crystal  space group  system  functional  remark  result
PbCl2-type ThS2  Pnma  (001) surface, 8.6 Å film  PET-MAD-S 1.6+D3(BJ) (machine-learned potential)  -  surface energy 0.8 J/m2
GeSi5  P2/m  neutral Si vacancy (site 3 of 5), 24-atom cell  PBE0@PBE  doubtful: the cell, or its vacuum, may be too small for this result  theoretical largest E_g near the Fermi energy 1.350 eV; theoretical electronic gap between occupied and empty levels 1.350 eV
Mn2CoPd  P4/mmm  (110) facet, t_film = 6.2 Å  r2SCAN  -  WF 4.5 eV
Co2B  -  (101) film, thickness ≈ 8 Å, C substituted for the outermost B  optB88-vdW  -  DOS within ~0.2 eV of E_F 1.183 states/eV per atom; spin polarisation near the Fermi level -54.26 %; maximum local spin moment 1.119 μ_B
SnSSe  Cm  -  LDA  doubtful: it includes the strain energy of another functional's geometry  formation energy -0.4 eV atom⁻¹
HfZrSeS5  Pm  -  PBE+D3(BJ)  -  formation energy -1.3 eV atom⁻¹
Li3Al2GaO6  C2/m  -  PBEsol  -  formation energy -2.6 eV atom⁻¹
MnVO3  R3c  -  PBEsol  -  spin polarisation near the Fermi level 50.90 %; maximum local spin moment 3.881 μ_B
Sb2Te3  Pnma  sheet, 1 layer  PBE+D3(BJ)  -  ionization energy 4.8 eV
LiCo2S2O2  Cm  -  PBEsol  -  formation energy -0.9 eV atom⁻¹
Sb2Se2Te  R3m  sheet, thickness 1 layer  PBEsol+D3(BJ)  doubtful  ionization energy 5.6 eV
hcp In  -  point defect Nb_In, 1 of 36 replaced  r2SCAN  doubtful: it includes the strain energy of another functional's geometry  substitution energy E_sub 1.3 eV
NiRuSi4  P4/mmm  -  PBE  -  excess enthalpy over a mechanical mixture of Fm-3m NiSi2 and Fm-3m RuSi2 -57.32 meV/atom
TiSSe  P3m1  sheet, 5L  PBEsol  -  DOS within ~0.2 eV of E_F 0.254 states/eV per atom
Ca6N2AsP  Pmn2_1  -  PBE  -  average volume per atom 21 Å³/atom
VCrP2Se8  C2  sheet, 1 layer  HSE06  -  maximum local spin moment 3.228 μ_B
NbW2MoSe8  Pmm2  neutral W vacancy (site 1 of 2), 24-atom cell, from the pure elements  PBE+D3(BJ)  -  formation enthalpy 4.9 eV
LiIn  Pm-3m  (110) facet, t_film = 18.9 Å  PET-MAD-S 1.6 (machine-learned potential)  -  surface energy 0.5 J/m2
GeTiO4  P-42_1m  (100) facet, t_film = 6.8 Å  LDA  doubtful: it includes the strain energy of another functional's geometry  surface energy 1.2 J/m2
Ni8Al4Bi3Sb  Cm  -  PET-OMat-S (machine-learned potential)  -  formation energy -0.2 eV atom⁻¹
LaPt2GeSi  Pmm2  (010) facet, t_film = 10.8 Å  r2SCAN  doubtful: it includes the strain energy of another functional's geometry  surface energy 1.1 J/m2
Sb4Se5S  -  sheet  r2SCAN  doubtful: it includes the strain energy of another functional's geometry  ΔE_mix vs. isostructural 2D Sb2S3 and 2D Sb2Se3 -3.914 meV/atom
CeS  Fm-3m  (110) surface, 10.1 Å film  PBE  -  surface energy 1.2 J/m2
GeS  -  sheet  LDA  -  ionization energy 4.7 eV